First-principles data

Within optB88-vdW, Hf4ZrTi2IrSi8 in Pm (remark: doubtful: it includes the strain energy of another functional's geometry) is found to have a mixing energy relative to Hf4Ti3IrSi8 and Hf4Zr3IrSi8 in the Pm structure of 0.576 meV per atom.